Simulation summary

3R-MoS₂ in R3m | r2SCAN+D4 | ΔEf: -1.0 eV per atom [lab value: MoS2 (P63/mmc): formation enthalpy -275 kJ/mol (298 K)]
Mo1 Sb1 Si62 in R3m | r2SCAN | ΔEf: 0.1 eV per atom
Ta3WNi2 in Fmm2 | r2SCAN | ΔEf: -0.2 eV per atom
LiY7Cu16O32 in P2 | HSE06 | ΔEf: -1.6 eV per atom
actinium tantalum oxide AcTaO₄ in Cmc2₁ | PBEsol | ΔEf: -3.3 eV per atom
scandium zirconium carbide ScZrC₂ in R-3m | r2SCAN | ΔEf: -0.7 eV per atom
As2 Ge1 Zn1 in Pmc2₁ | r2SCAN | ΔEf: -0.2 eV per atom [lab value: As2 Ge1 Zn1 (I-42d): formation enthalpy -73.2 kJ/mol]
Ca1 Cs6 K1 O8 Sb1 V2 in P6₃/mmc | r2SCAN | ΔEf: -2.2 eV per atom